Simulation summary

crystal, symmetry, system, theory, remark, result
substitutional As at the Al site 5.5 Å below the Al-terminated γ-TiAl(110) surface, -, Miller indices refer to the four-atom cell, RPBE on rescaled rev-vdW-DF2 geometries, the same calculation in rev-vdW-DF2 missed its lab check on pure metals, "energy change on replacing one aluminum atom with arsenic drawn from gaseous AsH3 less 3/2 H2, the removed atom going to solid aluminum -0.50 eV"
amorphous InGaZnO_x (In/Ga/Zn molar ratio 2/1/1), -, "O atom (bonded to 2 In and 2 Zn; 2.71 Å from the defect) at interstitial H (charge -1; as a hydroxyl; nearest metals Zn at 2.5 Å, Ga at 2.8 Å, In at 2.8 Å, In at 3.0 Å and In at 3.0 Å)", r²SCAN, "not checked against measurements; a learned potential made the glass; it may ionize in a larger cell; metals trap two of the electrons, and in HSE06 such forms are almost never as stable as charge +1; without the cell's charged background, about 0.2 eV higher per unit of positive charge; with the core hole its sign may differ", initial-state O 1s binding energy relative to the average for oxygen in the defect-free film -0.38 eV; initial-state chemical shift of the O 1s XPS binding energy from the same atom's defect-free value -0.27 eV
"indium gallium oxide (amorphous, 1 In per 1 Ga)", -, "O atom (neighbours Ga at 1.83 Å (which has 4 O), Ga at 1.92 Å (3 O), In at 2.14 Å (4 O); 2.86 Å from the defect) at an O vacancy (charge +1; the missing O was bonded to 3 Ga; nearest metals Ga at 1.9 Å, Ga at 2.2 Å, Ga at 2.2 Å, Ga at 3.3 Å and In at 3.3 Å)", LAK on r²SCAN geometries, a learned potential made the glass; it may ionize in a larger cell; this form is never the stable one in HSE06, s contribution to the local spin moment in the PAW sphere 0.009 electrons; on-site p spin magnetisation within the PAW radius 0.038 electrons
reduced-density amorphous InGaZnO4 (ρ = 5.53 g cm⁻³), -, "O atom (bonded to 1 In, 1 Ga and 1 Zn; to 1 In, 1 Ga and 2 Zn without the defect; 2.49 Å from the defect) at an O vacancy (charge +2; the missing O was bonded to 2 In and 1 Ga; nearest metals In at 2.4 Å, In at 2.5 Å, Ga at 2.9 Å, Ga at 3.0 Å and Zn at 3.1 Å)", r²SCAN, such values missed their lab check; a learned potential made the glass, NQCC C_Q for ¹⁷O 4.40 MHz; ηQ 0.74
Pt(MeCp)Me3 adsorbed on β-Si3N4(0001) with 6.0 NH2 and 6.0 NH per nm², -, "coverage 0.67 per nm², intact", RPBE-D3//r²SCAN+rVV10, not checked against measurements, Ead (negative values indicate attraction to the surface) -0.65 eV
a layer of atomic O on the Si-terminated NbSi2(10-12) surface, -, 4.9 O atoms/nm², BEEF-vdW on rescaled rev-vdW-DF2 geometries, the same calculation in rev-vdW-DF2 missed its lab check on pure metals, "mean adsorption energy per O atom (O taken from gaseous H2O minus H2, negative if exothermic) -1.31 eV"
TiSi2, Fddd, "randomly placed Ti atoms on Si sites, 11.9 per 100 lattice sites, or 18% of the Si sites", GGA-PBEsol, "a cell changed shape, which a film might not allow", ρ 4.29 g/cm³; volumetric strain with respect to the ideal crystal with an equal number of sites (error bar of at least 0.5 percentage points) 4.0 %
gas-phase reaction P(NMe2)3 → PH(NMe2)2 + MeN=CH2, -, -, ωB97M(2)//PBE0-D3(BJ), not checked against measurements, "heat of reaction at 298 K (ΔH, negative if exothermic) 116.0 kJ/mol"
O in place of one Co atom in the top plane of the ferromagnetic Co(0001) surface, -, O does not stay on-site when relaxed, r²SCAN+rVV10 on rescaled rev-vdW-DF2 geometries, "the same calculation in rev-vdW-DF2 missed its lab check on pure metals; metastable, as the impurity lies lower away from the site", "E_sub (O vs. H2O(g) − H2(g), Co vs. FM solid Co) 1.13 eV; seg. energy (ref. like site at depth 4.0 Å, negative favors this site) -1.82 eV"
"strontium-doped Hf0.5Zr0.5O2 in the polar Pca2_1 phase, Sr on 3.12% of cation sites with compensating V_O on 1.56% of O sites", -, "(001) film, biaxial strain ε = +1%, one quasi-random cation arrangement in a Zr16Hf15SrO63 cell", r²SCAN+rVV10, -, effective coordination number of O 3.3; average bond length of O 2.144 Å
amorphous Al2O3 with 7.2 OH per nm², -, "F atom (bonded to C; one of 6 alike) of intact adsorbed hexafluoroacetylacetone (enol), coverage 0.90 per nm²", r²SCAN ΔSCF on r²SCAN+rVV10 geometries, "its lab check passed, but had no case like this; one small patch, and a learned potential made the glass; the surface is metastable, as it has a lower form", F 1s XPS binding energy referred to the vacuum level of the surface before adsorption and calibrated to a single measured peak 693.67 eV
a free-standing (101) film of 8 cation layers cut from polar orthorhombic (Pca21) HfO2, -, "polar axis c, 1×2 cell, with 3 × (OH⁻ added on the positive face and H⁺ added on the negative face) per 73 Å² cell", r²SCAN+rVV10, not checked against measurements, "effective coordination number (ECN) in cation layer 7, counting from the positively polarised face 6.4; effective coordination number (ECN) in cation layer 8, counting from the positively polarised face 5.0"
gas-phase reaction Si(nPr)(OMe)3 + HF → SiF(OMe)3 + C3H8, -, -, r²SCAN-D4//PBE0-D3(BJ), -, "heat of reaction at 298 K (ΔH, negative if exothermic) -156.7 kJ/mol"
"slab model of the orthorhombic Pca21 ZrO2 (011) surface (free-standing, 8 cation layers)", -, "polar c axis, 3 O adsorbed as peroxide per 38 Å² cell on each surface", r²SCAN+rVV10, not checked against measurements; the k-mesh can miss a band edge, "electron affinity E_vac − EC (bulk EC, surface with positive bound polarization charge) 3.56 eV; electron affinity from the bulk CBM at the negative polar surface 4.39 eV"
zinc-blende GaP, -, "tungsten substitutional on gallium, spin-polarized, total moment 1 μB at charge state 0 and 0 μB at charge state -1", HISS, -, generalised configuration coordinate offset ΔQ between the 0 and -1 charge states 0.93 amu^½ Å; largest single-atom relaxation between charge states 0 and -1 0.03 Å
an isolated pair of neutral Co and Ir atoms, -, "lowest electronic state found, spin-unrestricted", scalar-relativistic r²SCAN, -, net number of unpaired spins at a separation of 0.9 Å 2; net number of unpaired spins at a separation of 1 Å 2; net number of unpaired spins at a separation of 1.1 Å 2; net number of unpaired spins at a separation of 1.2 Å 2; net number of unpaired spins at a separation of 1.3 Å 2; net number of unpaired spins at a separation of 1.4 Å 2
single Mo adatom on Cu(100) with Ge in a quarter of its top layer, -, -, r²SCAN+rVV10, "not checked against measurements; the adatom is metastable, as it's lower once it enters or rearranges the surface; the added element's arrangement is assumed", "lowest-barrier direction's hop activation energy 0.478 eV; Ea (exchange mechanism, adatom with surface atom) 0.447 eV"
gaseous MoCp2, -, name: bis(cyclopentadienyl)molybdenum, ωB97X-D3(BJ), -, Hirshfeld charge q(Mo) 0.36 e; Hirshfeld (stockholder) charge per cyclopentadienyl fragment -0.18 e; Hirshfeld spin density on Mo 1.66; Hirshfeld spin population on each cyclopentadienyl ligand 0.17
gas-phase ion-pair formation e⁻ + ZnEt(NCO) → ZnEt⁺ + NCO⁻ + e⁻, -, -, PBE0-D3(BJ)//ωB97X-D3(BJ), not checked against measurements, thermochemical threshold Eth(0 K) 8.04 eV
gas-phase reaction Zr(nBu)Cl3 → ZrHCl3 + C4H8, -, C4H8: 1-butene, r²SCAN-D4//PBE0-D3(BJ), not checked against measurements; the saddle lies below the separated products, one-step enthalpic barrier at 298 K 106.1 kJ/mol
Mo(CH2CHCH)/Mo(110) adsorption system, -, -, rev-vdW-DF2, -, "shortest bond from adsorbate Mo to surface Mo 2.40 Å; d(C_ads–Mo_surf), shortest 2.23 Å; d(H_ads–Mo_surf), shortest 2.12 Å; molybdenum–carbon bond length in the adsorbate 2.40 Å; d_max(C-H) within the adsorbate 1.14 Å; r(C–C) within the adsorbate 1.45 Å"
interstitial N at the coincidence interface of tetragonal WSi2(110) with N-terminated TiN(111), -, "1 solute per 0.71 nm², 4:9 surface unit cell match, twist angle 0.2°, TiN strain 1.2% and 0.4%", GGA-PBEsol, "the same calculation in r2SCAN missed its lab check; an idealized interface, with no sites tried inside the TiN; the fracture surfaces are metastable", "Rice-Wang change in work of separation per solute atom, solute on the TiN fracture surface (negative if embrittling) 0.85 eV"
aqueous-phase acidic Si–Br hydrolysis with H3O⁺ in a SiH2(SiH3)–Br cluster representing silicon after halogen etching, -, "extra explicit waters: 3, etchant: 1 M, mechanism: associative", r²SCAN-D4/SMD//B3LYP-D4, "this method missed its lab check; probably too high, as the hydronium must stay beside the bond", "complexation free energy at 25 °C (reactant complex minus separated reactants) 36.8 kJ/mol; free energy ΔG of the reaction intermediate referenced to infinitely separated reactants (adduct, 25 °C) 46.0 kJ/mol; free energy of the second transition state (Si–Br bond breaking and hydrogen transfer) with respect to the isolated reactants at 25 °C 48.8 kJ/mol; ΔG of the product complex vs. separated reactants (25 °C) 40.8 kJ/mol"
interstitial F at the metastable form of the coincidence interface of Al3Sc(111) with N-terminated wurtzite AlN(000-1), -, "one solute atom per 1.16 nm², matched at 4:13 surface cells, rotated by 13.9°, AlN strained by 3.2% and 3.2%", RPBE, "not checked against measurements; an idealized interface, with no sites tried inside the AlN; the clean interface may be only metastable", "minimum segregation energy over all sites, referenced to an interstitial site in bulk Al3Sc (negative = attractive) -2.34 eV"